Computed values

## hydroxylated monoclinic HfO2(-111), with 2.3 terminal OH and 2.3 bridging OH per nm², band of the bend of OH bonded to two Hf (the 2nd highest in wavenumber of 4 such; one mode per cell) at the reacting site after the step O-H* + Si(nPr)Cl3 → O-Si(nPr)Cl2* + HCl, 1.3 nm² cell
GGA-PBEsol results
remark: not checked against measurements; the product may have lower forms; rough, from few k-points
absolute IR intensity A per cell (E ∥ surface, both directions summed): 110 km/mol

## reconstructed amorphous SiO₂ with F, one impact of a neutral 50 eV Ar atom, incident along the normal, aimed at a point 0.1 Å from the highest Si atom, on a line that passes 0.89 Å from F 0.8 Å above the top and 0.10 Å from Si 0.4 Å below the top, slab at 0 K, depths below the host's highest atom, negative above it
r2SCAN molecular dynamics results
remark: one trajectory, not a mean; a learned potential made the glass
depth of the incident particle at 25.6 fs: -0.84 Å
depth of the incident particle at 38.6 fs: -0.68 Å
depth of the incident particle at 51.2 fs: -0.87 Å
depth of the incident particle at 62.7 fs: -1.09 Å
depth of the incident particle at 74.7 fs: -1.33 Å

## alpha-Al2O3 in R-3c, Hf on Al's site next to interstitial H, net spin 1 μB at charge -1 and 0 μB at charge -2, in a metastable form at charge -1
DD-r2SCAN results
remark: one vibration describes it poorly; such barriers missed their lab check, and real ones can be far lower
classical barrier for electron capture at charge state -1 (configuration-coordinate diagram): 0.02 eV
Marcus electron-capture barrier, q = -1: 0.00 eV

## surface step Ir(C₂H₄)* → Ir* + C₂H₄* on the Al/Ir-terminated (110) facet of IrAl at 5.9 AlCl/nm² precoverage, 1.02 nm² cell
RPBE//rev-vdW-DF2 results
remark: the layer rearranges into a higher form than its reference, and a lower one may exist; only an estimate, as no saddle converged
reaction barrier measured from the adsorbed reactant: 2.28 eV

## a single O adatom on bare InAs(110)
HSE06+D3(BJ)//r2SCAN+rVV10 results
remark: not checked against measurements
ΔE_ads from the free atom (negative = exothermic): -3.844 eV

## Zn_Ti at the (113) twin boundary in C54 TiSi₂, one solute atom per 0.72 nm², with a the shortest axis and c the longest
RPBE results
remark: not checked against measurements; the fracture surfaces are metastable
free-surface minus interface segregation energy per solute atom (Rice-Wang, negative = embrittling), with the most stable site on either fracture surface: -1.01 eV

## breaking of the Si-N bond by H₂F₃⁻(aq) in SiN_x modeled as the cluster Si(OH)₃-NHSi(OH)₃, 3 further explicit waters, etchant at 1 mol/L, associative path
LC-ωPBE-D3(BJ)/SMD//B3LYP-D4 results
remark: this method missed its lab check
G_rel of the reactant complex (RC) at 25 °C, with the infinitely separated reactants set to zero: 9.6 kJ/mol
Gibbs energy of activation for TS1 measured from the separated reactants (Si-F formation and H transfer, 25 °C): 44.8 kJ/mol
Gibbs free energy change for forming the intermediate adduct from the separated reactants at 25 °C: -11.4 kJ/mol
ΔG(TS2, Si–N cleavage + H transfer) vs. separated reactants at 25 °C: 12.2 kJ/mol
Gibbs free energy change from the separated reactants to the product complex at 25 °C: -47.2 kJ/mol

## carbon-doped oxide (SiCOH) with one CH3 for every three Si (amorphous Si₃₀C₁₀O₅₅H₃₀ model), reaction Si-O + HBr → Si-Br + H-O of one molecule with one Si-O bond, at one 1.61 Å bond picked as typical, with the attacked Si bonded to 4 O, and the leaving O to 2 Si at an angle of 138° to the bond
r2SCAN on r2SCAN+rVV10 geometries results
remark: not checked against measurements; the glass is a bond-switching model
energy of the pre-reaction complex relative to the gas-phase molecule and the bare glass: -0.22 eV